Calculated properties

monoclinic K2SnI2Cl2 [C2/m]; r2SCAN+rVV10 shifted to the HSE06 gap; onset of direct absorption at 1 per μm: 3.08 eV; calculated onset above band gap: 0.16 eV; onset of direct absorption at 10 per μm: 3.66 eV; direct absorption at 589 nm: 0.00 per μm; efficiency of an ideal solar cell 0.5 μm thick by direct absorption: 3.4 %
triclinic C8H8O5 [P-1]; r2SCAN+rVV10 shifted to the HSE06 gap; onset of direct absorption at 1 per μm: 4.68 eV; calculated onset above band gap: 0.00 eV; onset of direct absorption at 10 per μm: 4.73 eV; direct absorption at 589 nm: 0.00 per μm; efficiency of an ideal solar cell 0.5 μm thick by direct absorption: 0.0 %
Ag2ZrF8 [P-3m1]; r2SCAN shifted to the HSE06 gap; onset of direct absorption at 1 per μm: 2.79 eV; calculated onset above band gap: 0.01 eV; onset of direct absorption at 10 per μm: 2.79 eV; direct absorption at 589 nm: 0.00 per μm; efficiency of an ideal solar cell 0.5 μm thick by direct absorption: 7.3 %
monoclinic PbSnH2Cl8 [C2/m]; r2SCAN+rVV10 shifted to the HSE06 gap; onset of direct absorption at 1 per μm: 4.10 eV; calculated onset above band gap: 0.13 eV; onset of direct absorption at 10 per μm: 4.96 eV; direct absorption at 589 nm: 0.00 per μm; efficiency of an ideal solar cell 0.5 μm thick by direct absorption: 0.0 %